Calculated properties

Ca₂P₂Se₆ in P2₁/c, No. 14 / r²SCAN / ρ: 4.04 g/cc / energy relative to competing phases: -83 meV atom⁻¹ / cohesive energy per atom: 3.67 eV per atom
ScNb₂O₆ in P4₂/mnm, No. 136 / r²SCAN / volume: 12 Å^3/atom
SrAgSF in P4/nmm, No. 129 / r²SCAN+rVV10 / formation energy per atom: -2.3 eV per atom
La₂Zn₃Ga₅ in Ibam, No. 72, (130)-oriented surface / r²SCAN / surface energy σ: 1.1 J m-2
Ta₆MoFe in I4/mmm, No. 139 / r²SCAN / net magnetic moment μ: 0.0 μB/atom
lead aluminate (PbAl₂O₄) in Ama2, No. 40 / r²SCAN / surface oxygen vacancy formation energy: 4.62 eV
CsHgBr₂Cl in P4/mmm, No. 123 / r²SCAN+rVV10 / net magnetic moment μ: 0.0 μB/atom
ZrGeO₃ in R3̄, No. 148 / r²SCAN+rVV10 / formation energy per atom: -2.6 eV per atom
SnSb₂Te₃ in P3m1, No. 156, (112̄0)-oriented surface / r²SCAN+rVV10 / surface energy σ: 0.5 J m-2
YNiB₄ in I4/mmm, No. 139, (111)-oriented surface, no spin / r²SCAN+rVV10 / surface energy σ: 2.2 J m-2
K₂Cu₂SnTe₄ in Ibam, No. 72 / r²SCAN+rVV10 / ρ: 4.96 g/cc / energy relative to competing phases: 46 meV atom⁻¹ / cohesive energy per atom: 3.14 eV per atom
ScZr₃N in Pm3̄m, No. 221, chromium dissolved at low concentration / r²SCAN / E_sol(Cr): 0.38 eV / dissolution energy of chromium at saturation: 0.38 eV / change in crystal volume on incorporating a single chromium impurity: -5.3 Å³
Cu₂CdGeSeS₃ in Cm, No. 8 / r²SCAN / formation energy per atom: -0.5 eV per atom
Fe₅B₂ in Cmmm, No. 65 / r²SCAN / volume: 10 Å^3/atom
MnGa₇Mo₈O₃₂ in Fmm2, No. 42 / r²SCAN+U / formation energy per atom: -2.0 eV per atom
SrCd₃O₄ in Cmmm, No. 65 / r²SCAN+rVV10 / formation energy per atom: -1.7 eV per atom